α-quartz SiO2, Nb_Si center, q = 0, S = 1/2, approximately C2 symmetry
functional: DFT-HSE06
net spin on all the Nb atoms: 0.77 electrons
net spin on all the O atoms: 0.22 electrons
net spin on all the Si atoms: 0.01 electrons